Simulation summary

Crystal & Symmetry & System & Functional & Remark & Result \\
\hline
an interstitial O2 molecule in amorphous In-Zn oxide (In:Zn = 1:1) & - & at a site beside a void where it rests at charge 0 as a triplet O2 molecule, with O bonded to In at 2.58 Å, and O bonded to Zn at 2.19 Å, Fermi level at the conduction band minimum, against O2 gas & HSE & a learned potential made the glass; not checked against measurements, and a related check on crystals missed; without dispersion; one site in one model & energy of formation for charge state -2 1.03 eV \\
clean rutile TiO$_{2}$(110) & - & Mo atom (in ClMoO2; bonded to 2 O and Cl, and to O of the surface) of reacted MoO2Cl2 (split into ClMoO2 (on O and Ti) and Cl (on Ti)), areal coverage of 0.87 per square nanometer & HSE06 ΔSCF on r²SCAN+rVV10 geometries & not checked against measurements; other products may be lower; less sure, as electrons probably drifted into a level that the hole pulls down; less sure for a transition metal in a compound & chemical shift of the molybdenum 3d5/2 binding energy relative to Mo with 2 O and 2 Cl neighbours in MoO$_{2}$Cl$_{2}$ vapour -0.98 eV \\
Ag substituting for Zr in amorphous ZrB$_{2}$ & - & unweighted average over sites & r²SCAN & not checked against measurements; a learned potential made the glass; some hops differ from the host atom's; some hops end in hardly any well; sites were chosen for an easy hop of the host's atom & Q − Q$_{self}$ for the vacancy hop, with Zr as the self-diffusing atom (barrier difference less binding) -1.26 eV \\
H interstitial in amorphous In-Zn-O (In:Zn = 2:1) & - & N = 168 atoms, sample 6 & HISS + transition-state theory with r²SCAN prefactors & a learned potential made the glass; the activation energy is too high, to judge by measurements; corrected for the glass's own relaxation & log10 of the defect diffusivity in cm²/s, charge +1, 300 °C -10.6; log10 of the defect diffusivity in cm²/s, charge +1, 400 °C -9.3 \\
Ga dangling bond (backed by three N) with Zn in place of the Ga near the interface of Al2SiO5 on GaN(0001) & - & 0.8 Å deep in GaN, interface 1, Ga-face (0001) GaN/Al$_{2}$SiO$_{5}$ & r²SCAN & one site in one model; not checked against measurements & passivation reaction energy (negative if exothermic) exchanging atoms with hcp Zn and α-Ga (Fermi level at mid-gap of GaN) 0.40 eV \\
a-Ga-Zn-O (cation ratio Ga:Zn = 2:1) & - & Ga atom (bonded to 4 O; 2.54 Å from the defect) at interstitial H (charge -1; as a hydroxyl; nearest metals Ga at 2.3 Å, Zn at 2.4 Å, Ga at 2.5 Å, Ga at 2.5 Å and Zn at 2.7 Å) & r²SCAN & not checked against measurements; a learned potential made the glass; metals trap two of the electrons; includes a lasting rearrangement of the glass; without the cell's charged background, about 0.2 eV higher per unit of positive charge; with the core hole its sign may differ & Ga 1s binding energy shift without final-state effects, relative to the Ga average in the defect-free film 0.20 eV; initial-state Ga 1s core-level binding energy shift relative to the same atom in the defect-free structure 0.31 eV \\
the gas-phase protolysis SiH(CH3)3 + CH3C(O)OH → SiH(CH3)2(OC(CH3)(O)) + CH4 & - & - & transition-state theory with Eckart tunneling on CCSD(T)//ωB97X-D3(BJ) & the same calculation in ωB97M-V missed its lab check on rates & log₁₀[k$_{∞}$(100 °C)/(cm³ molec⁻¹ s⁻¹)] -37.6; log₁₀[k$_{∞}$(200 °C)/(cm³ molec⁻¹ s⁻¹)] -33.0; log₁₀[k$_{∞}$(300 °C)/(cm³ molec⁻¹ s⁻¹)] -29.8; log₁₀[k$_{∞}$(400 °C)/(cm³ molec⁻¹ s⁻¹)] -27.6 \\
4H-silicon carbide & P6$_{3}$mc & Si–Mg complex ($\mathrm{Si_{C}}$–$\mathrm{Mg_{Si}}$), on the quasi-cubic site of C and the quasi-cubic site of Si, net spin 1 μB at charge +3 and 2 μB at charge +2 & DD-r²SCAN & it has rearranged away from the named sites; one charge is never the lowest (negative U) & ΔQ (+3/+2) 4.56 amu^½ Å; maximum displacement of any atom between the q = +3 and q = +2 geometries 0.80 angstrom \\
amorphous multicomponent oxide with In, Ga and Zn cations in a mole ratio of 2:1:2 & - & H atom (neighbours In at 1.85 Å (which has 5 O), Zn at 2.03 Å (3 O); nearest O at 2.63 and 2.79 Å) at an O vacancy holding two H (charge 0; as two H on metals; the missing O was bonded to 2 In and 1 Zn; nearest metals Zn at 2.0 Å, In at 2.1 Å, Zn at 2.9 Å, In at 3.1 Å and Zn at 3.4 Å) & r²SCAN & such values missed their lab check, which had only other elements; a learned potential made the glass; includes a lasting rearrangement of the glass & nuclear quadrupole coupling constant C_Q of ²H 0.036 MHz; asymmetry parameter η of the electric field gradient tensor 0.42 \\
ZrSi2 & Cmcm & S trapped at a vacancy of Si, the lowest of the inequivalent Si sites, S next to 8 Si and 4 Zr & r²SCAN+rVV10 on rescaled r²SCAN geometries & not checked against measurements; includes the vacancy's move to another kind of site & binding energy of interstitial sulfur to the vacancy excluding ZPE (positive for attraction) 3.75 eV; zero-point-corrected vacancy binding energy E$_{bind}$ of interstitial S (ZPE from r2SCAN, positive when binding is favorable) 3.75 eV \\
low-density amorphous structure of InGaZnO$_{4}$ at 4.75 grams per cubic centimetre & - & O atom (bonded to 2 In and 2 Zn; 3.70 Å from the defect) at interstitial H (charge +1; as a hydroxyl; nearest metals Ga at 2.4 Å, Zn at 2.6 Å, In at 2.7 Å, Ga at 3.2 Å and Zn at 3.3 Å) & HSE06 on r²SCAN geometries & such values missed their lab check; a learned potential made the glass; includes a lasting rearrangement of the glass & electric quadrupole coupling constant C_Q of the O-17 nucleus 2.26 MHz \\
a shorted capacitor of polar (Pca21) ZrO2 (001) between W(110) electrodes & - & 8 cation planes thick, bcc W strained to fit the film, abrupt single-domain model, polarization counted from cubic fluorite & TASK on r²SCAN+rVV10 geometries & the same calculation in r2SCAN+rVV10 missed its lab check; includes any change in the interface's bonding & change in electron barrier height on polarisation reversal (pointing away from the electrode minus towards it) -0.37 eV \\
amorphous Ga-Zn oxide (Ga:Zn = 1:1) & - & O atom (bonded to 2 Ga and 1 Zn; 3.71 Å from the defect) at an O vacancy holding one H (charge -1; as H on metal; the missing O was bonded to 2 Ga and 1 Zn; nearest metals Ga at 1.2 Å, Ga at 1.7 Å, Zn at 2.7 Å, Ga at 3.5 Å and Zn at 3.6 Å) & r²SCAN & not checked against measurements; a learned potential made the glass; metals trap two of the electrons; without the cell's charged background, about 0.2 eV higher per unit of positive charge; with the core hole its sign may differ & O 1s binding energy shift without final-state effects, relative to the O average in the defect-free film -0.11 eV; initial-state O 1s core-level binding energy shift relative to the same atom in the defect-free structure 0.17 eV \\
CH$_{3}$CHCH$_{2}$* → CH$_{2}$CHCH$_{2}$* + H* on Ir(100) & - & - & harmonic transition-state theory on r²SCAN+rVV10//rev-vdW-DF2 & the same calculation in rev-vdW-DF2 missed its lab check on barriers & log10 of the forward rate constant in s⁻¹ at 200 °C 10.7; log10 of the forward rate constant in s⁻¹ at 300 °C 11.0; log10 of the forward rate constant in s⁻¹ at 400 °C 11.2; log10 of the reverse rate constant in s⁻¹ at 300 °C, per site at unit coverages 4.7; base-10 logarithm of the reactive sticking coefficient at 300 °C 0.0 \\
HfZrO4 & Pc & N on O's site next to Si on Hf's site, polar orthorhombic phase, Hf and Zr in alternate (001) planes, charge 0, spin 1/2, on the O site with 2 Hf and 1 Zr at a mean 2.11 Å, about C1 symmetry, nucleus: Hf with 6 O at 2.10 to 2.22 Å and 1 N at 2.25 Å, 2.25 Å from the atom with the most spin & HSE & this charge is never the stable one & Voronoi spin population of the atom -0.004 electrons; atomic s spin population ρ$_{s}$ (PAW sphere) -0.001 electrons; p contribution to the site's PAW-sphere spin magnetisation -0.001 electrons; d-projected spin magnetization within the atom's PAW sphere -0.005 electrons \\
α-cristobalite SiO$_{2}$(101) with 4.9 single silanols per nm², after adding 2.5 HCl per nm² & - & one impact of a neutral 50 eV Ar atom, incident along the normal, on a line that passes 1.64 Å from O 0.3 Å below the top and 1.97 Å from H at the top, slab at 0 K & r²SCAN+rVV10 on r²SCAN geometries & not checked against measurements; a longer run might end differently; one trajectory, not a mean & net reaction energy of the Ar impact, relaxed slab with Ar and all ejecta at rest, against the untouched slab and free projectile 11.37 eV \\